Computed values

[TPSS] CuPt3Ge6 (R-3m, #166), uniaxial [0001] strain of +3%: electronic density of states near the Fermi level (within about 0.2 eV) = 0.353 states/eV per atom
[HSE06 hybrid DFT] NiLa (Cmcm, #63): electronic density of states near the Fermi level (within about 0.2 eV) = 0.621 states/eV per atom, average electron speed at the Fermi level = 5.220 10⁵ m/s
[r2SCAN+rVV10] Sb4Te3 (R-3m): electronic density of states near the Fermi level (within about 0.2 eV) = 0.073 states/eV per atom
[r2SCAN+D3(BJ)] Pt2TaS2Se4 (P3m1, #156), ε = +2% along [11-20], all other strain components zero: electronic density of states near the Fermi level (within about 0.2 eV) = 0.262 states/eV per atom, E_strain = 3.981 meV/atom, σ_uniaxial (tensile > 0) = 3.007 GPa